crystal	symmetry	system	functional	result
Ca2Y4Au4ZnAgIn6	Imm2, orthorhombic	-	PBEsol	mean atomic volume 22 Å^3/atom
MoPt9In2	P4/mmm, tetragonal	Zn_Pt (site 3 of 4), 1-in-18 replacement	HSE06	density of states N(E) averaged over approximately E_F ± 0.4 eV 0.403 states/eV per atom
PdCoO2 delafossite	-	Mn_Co, 1-in-7 replacement	r2SCAN	density of states N(E) averaged over approximately E_F ± 0.4 eV 0.312 states/eV per atom; spin polarisation in the vicinity of the Fermi level 7.13 %; net spin magnetic moment per cell 3.466 μB; largest on-site spin moment 2.836 μB
LaMnSbO6(11-20)	P312, trigonal	7.7 Å thin film	r2SCAN	EA 4.7 eV
ordered Sn0.125Ge0.25Si0.625	Pm, monoclinic	-	HSE06	computed largest eigenvalue gap in the neighborhood of the Fermi level 0.630 eV; computed highest occupied to lowest unoccupied eigenvalue gap 0.630 eV
Pt4In	Imma	(001) surface, 13.9 Å film	r2SCAN	work function Φ 4.7 eV
MnAl2	Fddd	-	HSE12	density of states N(E) averaged over approximately E_F ± 0.4 eV 0.403 states/eV per atom; spin polarisation in the vicinity of the Fermi level -34.75 %; largest on-site spin moment 3.640 μB
tetragonal SnTiO3	-	Al_Sn, 1-in-8 replacement	r2SCAN	largest on-site spin moment 0.101 μB